Calculated properties

| Compound | Case | Theory | Remark | Optical permittivity along a | Optical permittivity along b | Optical permittivity along c |
|---|---|---|---|---|---|---|
| rutile TiO2–GeO2 with (110) superlattice ordering | 1 and 1 cation planes in turn, stress-free, space group Pmmm, the ideal rutile cell's axes a ≤ b | PBEsol on r²SCAN+rVV10 geometries | this method missed its lab check | 5.72 | 5.72 | 6.78 |